DFT results

- tetragonal LaLuCu$_{2}$O$_{2}$Se$_{2}$ [P4mm], -1% biaxial strain parallel to (100): DFT (PBEsol) (remark: without LO-TO splitting) highest Γ-point phonon frequency 496 cm-1